We ran r²SCAN on Ni6CuAl(113) in P4/mmm, #123 and found that its E_surf is 2.23 J/m2.
We ran r²SCAN on BiScO4 in Cmmm, #65 and found that its G-modulus is 79 GPa and its Young's modulus is 205 GPa.
We ran r²SCAN on CaLa2Sb2 in I4/mmm and found that its magnetic moment is 0.00 μ_B/atom.
We ran PBEsol+U+V (U and V by linear response) on La6CoO12 in R-3 (element: Co) and found that its largest atomic magnetic moment from PBEsol+U+V is 2.39 Bohr magnetons.